Calculations on Ni5MgTe6 (space group P-31m, trigonal) with r2SCAN (remark: doubtful: the cell and its end members may not have kept one structure) yield an energy of mixing from MgTe and NiTe in the P63/mmc structure of 110.8 meV/atom.